{"compound": "BaHfP2", "space_group": "R-3m", "system": "neutral Ba vacancy, 28-atom cell", "method": "HSEsol", "D(E) averaged from about 0.4 eV below to about 0.4 eV above E_F [states/eV per atom]": 0.255}
{"compound": "NbW3Se5Te3", "space_group": "P3m1", "system": "neutral Se vacancy (site 1 of 5), 36-atom cell", "method": "r2SCAN+rVV10", "avg. 1NN radial relaxation around the defect (+ outward, − inward) [Å]": -0.124, "largest displacement of a host atom [Å]": 0.140}